Computed values

beta-Ga₂O₃ (C2/m, no. 12), Bi on the Ga site, Ga site in a shell of 6 O, mean radius 2.00 Å, charge states +2 and +1 with net moments of 0 μB and 1 μB respectively
functional: r²SCAN
remark: such energies were too low in their lab check
vertical photoluminescence energy for electron capture at charge +2: 0.81 eV
E_abs for electron photoemission to the conduction band from q = +1 (vertical): 2.94 eV